Simulation summary

V_N–2H complex near the Al2SiO5/GaN(0001) interface, 1.5 Å into the GaN from interface 1, the Ga face, (0001), of GaN against Al2SiO5 by HISS (remark: one site in one model; the defect moves or rebonds away from this site; its depth differs with its charge; not checked against measurements) -> E_bind(2 H) referenced to free atoms, positive for binding, q = +1 for both initial and final states 4.51 eV
V_O + 2 H near the m-HfO2(001)/a-SiO2 interface, 2.0 Å into the amorphous SiO2 from interface 1 by HSE06 hybrid DFT (remark: one site in one model; not checked against measurements) -> E_bind(2 H) referenced to free atoms, positive for binding, q = +2 for both initial and final states 4.77 eV, binding energy (positive if bound) relative to 2 free H atoms (Fermi level at mid-gap of monoclinic HfO2) 4.77 eV